First-principles data

Calculations on interstitial Fe in molybdenite (molybdenum disulfide) (P63/mmc) with r²SCAN+rVV10 with HSE06 band edges (remark: a lower state may be missing; less sure for a partly filled d or f shell) yield a (0/1+) charge transition level above the VBM of 0.85 eV and a donor ionization energy (0/1+) of 0.63 eV.

With ωB97X-D3(BJ), we obtain for the gas-phase transition state en route from OsO4 and H2O to the addition product OsO3(OH)2 (on the S = 0 spin surface) a d(H–O) of the breaking bond of 1.32 angstrom, a Mayer bond order (MBO) of the H–O bond being broken of 0.37, a bond-forming Os···O distance of 2.16 angstrom, a Mayer bond order of the forming Os-O bond of 0.56, a bond-forming H···O distance of 1.13 angstrom and a Mayer bond order of the forming H-O bond of 0.59.

With vdW-DF2, we obtain for N,N-dimethylsilylamine adsorbed on clean Co(0001) (molecular adsorption, coverage 1.19 nm⁻²) (remark: the same calculation in r2SCAN+rVV10 missed its lab check; partly dissociated, with a bond stretched by over 18%; at best metastable, as a reacted form is lower in r2SCAN+rVV10) a ΔE_ads (negative means binding) of -0.95 eV.

With r²SCAN+rVV10//rev-vdW-DF2, we obtain for the reaction AlH(Cp)* → Al(Cp)* + H* on Al-terminated Al3Ta(110) (remark: this method puts whole depositions too far uphill) a reaction energy at infinite separation of the adsorbed species of 0.68 eV.

With RPBE, we obtain for interstitial H at the Si-terminated CoSi2(111)/N-terminated WC-type TaN(0001) coincidence interface (areal solute density 1/0.86 nm⁻², commensurate 7:12 surface cells, θ = 10.9°, ε(TaN) = -2.2%, -2.2%) (remark: the same calculation in r2SCAN missed its lab check; an idealized interface, with no sites tried inside the TaN; a lower structure may exist; the clean interface may be only metastable; the conductor would break within itself first; the fracture surfaces are metastable) a Rice-Wang ΔW_sep per solute, solute retained on the cleaved TaN surface (< 0 embrittling) of -1.08 eV.

With HSE06-D3(BJ)//r²SCAN+rVV10, we obtain for the etch step (*Si)GeHCl2 → *SiH + GeCl2(g) (GeCl2 leaving) on Si(111) with a monolayer of H (one on each outermost Si atom) (supercell cross-section 1.15 nm²) (remark: not checked against measurements) a reaction energy (to the adsorbed products, before desorption) of 0.59 eV.

With DFT-r2SCAN, we obtain for an extra Ru atom in amorphous SiOCN with 11% H (charge 0, mean over cells' lowest sites) (remark: not checked against measurements; the glass is a bond-switching model) a solution energy with respect to elemental bulk Ru of 2.95 eV and a solution energy referenced to the isolated Ru atom of -3.32 eV.

Calculations on CO on P's site in free-standing monolayer phosphorene with DFT-HSE06 (remark: such values missed their lab check) yield an acceptor ionization energy (1-/0) of 0.86 eV, a (1-/0) charge transition level below the CBM of 0.74 eV and an absolute (0/-1) transition level (vacuum level = 0) of -4.60 eV.

With rev-vdW-DF2//r²SCAN+rVV10, we obtain for the removal of one surface atom as TiCl4(g) on initially bare anatase TiO2(101), after replacing 7.8 O per nm² by 2 Cl each (1.16 nm² cell) (remark: not checked against measurements; a rebuilt layer, which a real surface needn't reach; an upper bound) an energy of removal at the most favourable site found, using surface ligands where any are needed of 2.36 eV.

With detailed balance with unit sticking on rev-vdW-DF2, we obtain for atomic F adsorbate/Cu(111) system (remark: this method missed its lab check on binding energies) a desorption rate constant at 200 °C, log10(k/s⁻¹) of -28.4, a desorption rate constant at 300 °C, log10(k/s⁻¹) of -20.9 and a desorption rate constant at 400 °C, log10(k/s⁻¹) of -15.7.

Calculations on a C atom (in C9H15Pt; bonded to 2 H and C, and to Ir of the surface) of the adsorbed product of the step Pt(MeCp)Me3 → C9H15Pt* + H* (Pt(MeCp)Me3 dissociates at a C-H bond of the ring's methyl) on Ir(111), with a quarter layer of O in fcc hollows (2×2) (coverage 0.98 per nm²) with r²SCAN on r²SCAN+rVV10 geometries (remark: the product may have lower forms) yield a C Bader charge (ground state) of -0.10 e, a Bader atomic charge q(C) in the core-hole final state, hole charge counted of -1.07 e and a core-hole-induced increase in the adsorbate's Bader electron count (overestimates CT) of 0.78.

With RPBE//r²SCAN+rVV10, we obtain for the reaction O-SiMe3* + GaMe3 → O-GaMe2* + SiMe4 (inhibitor's displacement; following O-H* + SiMe3(NMe2) → O-SiMe3* + HNMe2; the grafted Si is bonded to one O of the surface) on α-cristobalite SiO2(101) with single silanols (one OH per surface Si) at 4.9 per nm² (periodic surface cell, 1.63 nm²) (remark: not checked against measurements) an E_a (relative to the adsorbed state) of 2.99 eV, a saddle-point energy relative to the separated reactants of 3.18 eV, a reverse activation barrier measured from the adsorbed final state of 2.75 eV and an overall activation energy, largest rise from any state to a later one, with desorption included of 3.18 eV.

Calculations on an In atom (neighbours O at 2.05, 2.13, 2.14, 2.25, 2.31 and 2.31 Å; nearest metal Ga at 3.14 Å) in amorphous indium gallium oxide with an atomic In:Ga ratio of 3:1 (defect-free, melt-quenched sample 1) with LAK ΔSCF on r²SCAN geometries (remark: not checked against measurements; a learned potential made the glass) yield a XPS chemical shift ΔE_b of the In 3d level relative to its mean in the defect-free film of 0.22 eV.

With PBEsol on HSE06 geometries, we obtain for an O vacancy with added 2 F (charge 0; 1.3 Å into the amorphous InGaZnO4 from the interface; nearest its centre are F at 1.1 Å, F at 1.3 Å and In at 2.3 Å) in a stack of bilayer of a-SiO2 on top of a-InGaZnO4 (remark: atoms' shifts narrowly missed their lab check; one small model of the interface) a change in In 3d binding energy on introducing the defect (initial-state model, single atom, lower in value of 2 kinds of site 2.3 Å from the defect centre) of 0.20 eV, an initial-state ΔBE(In 3d) due to the defect (single atom, higher ΔBE of 2 site types 2.3 Å from defect center) of 0.27 eV, a defect-induced In 3d BE shift in the initial-state approximation (one atom, 2.6 Å from the defect center) of 0.16 eV, a defect-induced O 1s BE shift in the initial-state approximation (one atom, 2.7 Å from the defect center) of 0.36 eV, a change in O 1s binding energy on introducing the defect (initial-state model, single atom, lower in value of 2 kinds of site 2.9 Å from the defect centre) of 0.04 eV and an initial-state ΔBE(O 1s) due to the defect (single atom, higher ΔBE of 2 site types 2.9 Å from defect center) of 0.16 eV.

With DFT-HSE06, we obtain for Ti substituting for Si paired with a missing C atom in 4H-silicon carbide (P63mc) (4H polytype, charge +1, spin 1/2, on the hexagonal site of C and the quasi-cubic site of Si, about Cs symmetry, nucleus: Si with 3 C at 1.85 to 1.88 Å, 3.0 Å from the atom with the most spin, mean of 2 alike) (remark: the isotropic part lacks core polarization) a ²⁹Si isotropic hf coupling (A_xx + A_yy + A_zz)/3 of -19.4 MHz and an axial component b of the ²⁹Si hyperfine tensor (A∥ = a + 2b) of -6.06 MHz.

Calculations on anatase TiO2 with 1 Ti replaced by Be plus 1 Be interstitial per 8 f.u. (stress-free P1 structure, lowest-energy arrangement identified) with r²SCAN+rVV10 (remark: not checked against measurements) yield a mean titanium–ligand distance of 1.943 angstrom, an effective coordination number (ECoN) of Ti of 5.8, a mean beryllium–ligand distance of 1.552 angstrom and an effective coordination number (ECoN) of Be of 3.